First-principles data

| compound | space group | theory | result |
|---|---|---|---|
| Hf₃Ni₄Si₄ | Immm, no. 71 | the Boltzmann equation for a metal (r2SCAN, scaled by Ziman's formula, with PBEsol's spin-orbit correction) | phonon-limited resistivity at 77 K by Ziman's formula in r2SCAN, with any correction for spin-orbit coupling 4.52 μΩ cm |
| Mn₂Fe₃Al₄ | I4/mmm, no. 139 | r2SCAN | bulk modulus 120 GPa |
| chalcopyrite CuBSe₂ | - | r2SCAN | lattice thermal conductivity along a at 300 K by the Boltzmann equation in r2SCAN 6.92 W/(m K); lattice thermal conductivity along b at 300 K by the Boltzmann equation in r2SCAN 6.92 W/(m K); lattice thermal conductivity along c at 300 K by the Boltzmann equation in r2SCAN 7.93 W/(m K); free path beyond which half of the heat is carried at 300 K by the Boltzmann equation in r2SCAN 100.3 nm; mean lattice thermal conductivity with one isotope of each element at 300 K by the Boltzmann equation in r2SCAN 7.52 W/(m K); share of the heat-carrying phonons' scattering that is by four-phonon collisions at 300 K by the Boltzmann equation in r2SCAN 6.5 % |
| Rh₃Cu(0001) surface | R3̄m, no. 166 | r2SCAN | surface energy 1.95 J/m2 |